First-principles data

crystal, case, method, remark, result
pristine Mo(110), "surface Mo atom (bonded to 10 Mo, and to F of the adsorbate; 0.1 Å above the adsorbate-free surface's top heavy atom; one of 3 alike) beside intact adsorbed SiF4, coverage 0.89 per nm²", RPBE ΔSCF on r2SCAN+rVV10 geometries, "its lab check passed, but had no case like this; at best metastable, as a reacted form is lower", "Mo 3d5/2 binding energy (referenced to the Fermi level, calibrated to one measured line) 227.89 eV; Mo 3d5/2 chemical shift referenced to the substrate's own Mo 3d5/2 line 0.00 eV"
"amorphous multicomponent oxide with In, Ga and Zn cations in a mole ratio of 5:1:3", "In atom (bonded to 5 O at 2.04 to 2.38 Å), defect-free, quenched sample 2", r2SCAN with semicore states, "such values missed their lab check, which had only other elements; a learned potential made the glass", ¹¹⁵In C_Q -411 MHz
B + N system (two neutral atoms in free space), "lowest electronic state found, head-on collision, by centre-of-mass energy", scalar-relativistic CCSD(T), not checked against measurements, r_min(E = 3000 eV) 0.0970 Å
gas-phase dissociative electron attachment e⁻ + InMe(NHtBu) → InMe⁻ + NHtBu, -, r2SCAN-D4//ωB97X-D3(BJ), not checked against measurements, 0 K thermochemical threshold energy 1.08 eV